When LiPbBiF8 (I-4) is calculated with r2SCAN, the electron DOS effective mass is 5.5 m₀, the conduction-band effective DOS at 300 K is 3.2e+20 per cm³, the energy separation to the next conduction band is 3.50 eV, the effective mass of holes is 3.7 m₀, the m_h* (DOS) is 4.5 m₀ and the valence band effective density of states N_v at 300 K is 2.4e+20 per cm³.
We ran r2SCAN+rVV10 on Cu2TaSe4 (P-42m) and found that its modulus of elasticity in shear is 13.6 GPa, its modulus of elasticity is 34.9 GPa, its Poisson's ratio (μ) is 0.28, its ρ is 6.15 g/cm^3, its bulk modulus is 21.1 GPa and its elastic anisotropy (universal index) is 4.0.
We ran r2SCAN on Mn2WP12 (C2/c) and found that its ΔE(VB1–VB2) is 0.06 eV.
We ran r2SCAN+rVV10 shifted to the HSE06 gap on Ca3TeSe2 (P-3m1) and found that its calculated optical absorption onset relative to E_g is 0.92 eV, its threshold energy for direct absorption of 10 per micrometer is 3.74 eV, its direct contribution to the absorption coefficient at 589 nm is 0.00 per μm and its ideal solar cell efficiency for a 0.5 μm thick absorber with direct absorption only is 1.8 %.
When Ga3AsTeSe2 (Cm) is calculated with r2SCAN+rVV10, the modulus of elasticity in shear is 27.8 GPa, the modulus of elasticity is 69.3 GPa, the Poisson's ratio (μ) is 0.24, the ρ is 5.31 g/cm^3, the bulk modulus is 43.8 GPa and the elastic anisotropy (universal index) is 1.1.
We ran r2SCAN+U on Mn3La2Sb3O14 (C2/m) and found that its atomic volume is 13 Å3/atom.
When Sn3Sr14As12 (R3) is calculated with r2SCAN+rVV10 shifted to the HSE06 gap, the long-wavelength index of refraction is 3.09, the high-frequency dielectric constant is 9.52, the index of refraction n for 589 nm light is 3.94, the zero-frequency electronic birefringence Δn(0) is 0.098, the Δn(589 nm) is 0.694 and the threshold energy for direct absorption of 1 per micrometer is 1.53 eV.
We ran r2SCAN on heazlewoodite-type Ni3Se2 and found that its absorption cross section per unit volume of a small sphere in water from 400 to 700 nm is 27 μm²/μm³ and its absorption cross section per unit volume of a small sphere in water from 700 to 1350 nm is 4.7 μm²/μm³.
When VFe14Ge (Cmmm) is calculated with r2SCAN, the formation enthalpy is -0.1 eV atom⁻¹.
We ran r2SCAN+rVV10 on SnMnCs2S4 (Fddd) and found that its electron DOS effective mass is 0.47 m₀, its conduction-band effective DOS at 300 K is 8.1e+18 per cm³, its energy distance to the next-lowest conduction band with the same spin orientation is 0.37 eV, its effective mass of holes is 7.6 m₀, its m_h* (DOS) is 7.3 m₀ and its valence band effective density of states N_v at 300 K is 4.9e+20 per cm³.
We ran r2SCAN on Ga2Pt2Ni3 (C2/m) and found that its electric field gradient V_zz at Ga is -3.37 ×10²¹ V/m², its η_Q(Ga) is 0.56, its abs(C_Q) for Ga is 13.9 MHz and its position of the highest-frequency peak in the gallium NQR spectrum is 7.31 MHz.
We ran r2SCAN+rVV10 on Cu3CeCl8 (C2/m) and found that its nearest-neighbour Cu–Cl distance is 2.32 Å and its nearest-neighbour Ce–Cl distance is 2.66 Å.
We ran r2SCAN on V2TiC3 (C2/m) and found that its atomic volume is 9 Å3/atom.
When LaSr2TlS4 (P2/m) is calculated with r2SCAN+rVV10, the formation enthalpy is -2.0 eV atom⁻¹.
We ran r2SCAN on VCuO3F (P-1) and found that its second-order elastic constant C11 is 231 GPa, its second-order elastic constant C12 is 78.2 GPa, its second-order elastic constant C13 is 100 GPa, its second-order elastic constant C22 is 184 GPa, its second-order elastic constant C23 is 80.5 GPa and its second-order elastic constant C33 is 287 GPa.
We ran r2SCAN+rVV10 on Nd4N2Te3 (Pnma) and found that its K_0 is 57 GPa.
When shandite-type Tl2Ni3S2 is calculated with r2SCAN, the L* (CIELAB colour) is 72, the redness (a*) is 3, the CIE 1976 b* coordinate is -1 and the C* (CIELAB color) is 3.
We ran r2SCAN+rVV10 on CsH4I3 (C2/m) and found that its average QTAIM atomic volume of Cs is 39.5 Å3, its average QTAIM atomic volume of H is 10.4 Å3 and its average QTAIM atomic volume of I is 51.9 Å3.
When SnRhHf (F-43m) is calculated with r2SCAN, the 450 nm reflectance is 48 %, the 550 nm reflectance is 48 %, the 633 nm reflectance is 36 % and the 650 nm reflectance is 35 %.
When Cu3TmBa2O6 (P4/mmm) is calculated with r2SCAN, the bulk-to-shear modulus ratio is 2.20, the longitudinal sound velocity v_L is 4.96 km s⁻¹, the S-wave velocity V_S is 2.64 km s⁻¹, the average sound speed v_avg is 2.95 km s⁻¹, the T_D is 360 K and the κ_ph,min is 0.96 W/(m·K).
When NiBiO3 (R3) is calculated with r2SCAN+U, the plasma frequency is 1.18 eV, the square root of the mean-square Fermi velocity is 2.07 ×10⁵ m/s, the product of resistivity and mean free path is 81.6 ×10⁻¹⁶ Ω m², the plasma frequency along the direction where it is lowest is 1.00 eV, the maximum plasma energy ħω_p is 1.27 eV and the ρλ product along the best axis is 72.0 ×10⁻¹⁶ Ω m².
When Al3PtLa3Ge2 (P-62m) is calculated with r2SCAN, the plasma frequency is 2.72 eV, the square root of the mean-square Fermi velocity is 3.47 ×10⁵ m/s, the product of resistivity and mean free path is 25.2 ×10⁻¹⁶ Ω m², the plasma frequency along the direction where it is lowest is 2.61 eV, the maximum plasma energy ħω_p is 2.77 eV and the ρλ product along the best axis is 24.6 ×10⁻¹⁶ Ω m².
When SnAcRbSe3 (P21/m) is calculated with r2SCAN+rVV10, the distance to the convex hull is 61 meV/atom, the atomization energy per atom is 4.20 eV atom⁻¹, the ρ is 5.05 g/cm^3 and the ΔH_f (incl. SOC) is -1.489 eV atom⁻¹.
We ran r2SCAN on Zn4Ag4La3 (Immm) and found that its electric field gradient V_zz at Ag is -5.84 ×10²¹ V/m² and its η_Q(Ag) is 0.37.